DFT results

When aqueous B–N hydrolysis (cluster: B(OH)2-NHSiH3, model for: SiBN, reagent: H2O, assisting species: H3PO4) (3 further explicit waters, etchant at 1 mol/L, associative path) is calculated with r2SCAN-D4/SMD//B3LYP-D4 (remark: this method missed its lab check), the ΔG‡ at 25 °C (maximum rise in G from the reactants or any prior minimum) is 58.4 kJ/mol and the base-10 logarithm of the per-bond Eyring rate in s⁻¹ at 25 °C and an etchant concentration of 1 mol L⁻¹ is 2.6.
We ran PBEsol ΔSCF on r2SCAN+rVV10 geometries on an O atom (in C5H6HfO; bonded to H and Hf, and to Hf of the surface) of the adsorbed product of the step (O)2Hf(C5H5)(NMe2)* + H2O → (O)2Hf(C5H5)(OH)* + HNMe2 (earlier: HfCp(NMe2)3 binds at O-H and loses NMe2 as HNMe2, then the grafted group loses NMe2 as HNMe2 to another O-H) on hydroxylated monoclinic HfO2(-111), with 2.3 terminal OH and 2.3 bridging OH per nm² (coverage 0.76 per nm²) (remark: not checked against measurements; the product may have lower forms) and found that its O 1s XPS peak shift in binding energy, referenced to O with 2 bonded H neighbours in H2O vapour is -3.34 eV.
We ran DD-PBE0 on interstitial fluorine in amorphous Ga2O3 (at a site where it rests at charge -1 as a fluoride ion, with F bonded to Ga at 1.83 Å, Ga at 2.23 Å, Fermi level at the conduction band minimum, against ½F2) (remark: a learned potential made the glass; not checked against measurements; one site in one model) and found that its E_form, charge state -1 is -4.61 eV.
We ran HSE on C on As's site in zinc-blende GaAs in F-43m (in its lowest form at each charge) and found that its E_f(strained) − E_f(unstrained) for q = -1 at E_F = E_VBM, hydrostatic ΔV/V_0 = -1.5% is -194 meV, its E_f(strained) − E_f(unstrained) for q = -1 at E_F = E_VBM, hydrostatic ΔV/V_0 = +1.5% is 185 meV, its formation enthalpy change of the defect in charge state -1 with -2% equibiaxial strain in the (001) plane, Fermi energy at the valence-band edge is -382 meV, its formation enthalpy change of the defect in charge state -1 with +2% equibiaxial strain in the (001) plane, Fermi energy at the valence-band edge is 141 meV, its formation energy change ΔE_form at the VBM for defect charge -1 (uniaxial stress ∥ [110], -1% strain) is -132 meV and its formation energy change ΔE_form at the VBM for defect charge -1 (uniaxial stress ∥ [110], +1% strain) is 36 meV.